DFT results

single iridium adatom on the silicon (100)-(2×1) surface with one chlorine atom bonded to every dimer atom
functional: r²SCAN+rVV10
remark: this method missed its lab check on barriers; the adatom is metastable, as it's lower once it enters or rearranges the surface; it may sink or react before it hops; it lies within the top layers, so is no ordinary adatom
activation energy for surface diffusion by hopping, second-lowest-barrier direction: 1.733 eV